DFT results

Task: estimate the r²SCAN+rVV10 result for a surface Si atom (bonded to 3 Co and 2 Si, and to C and Mg of the adsorbate; level with the adsorbate-free surface's top heavy atom) beside intact adsorbed MgCp2 on Si-terminated bare CoSi2(111) surface (outermost trilayer Si-Co-Si) (adsorbate coverage of 0.91 per nm²) (remark: partly dissociated, with a bond stretched by over 18%).
Answer: shortest bond length Si-Co 2.23 Å, longest bond length Si-Co 2.26 Å, shortest bond length Si-Si 2.60 Å, longest bond length Si-Si 2.61 Å, bond length Si-C (to the adsorbate) 2.08 Å and bond length Si-Mg (to the adsorbate) 2.86 Å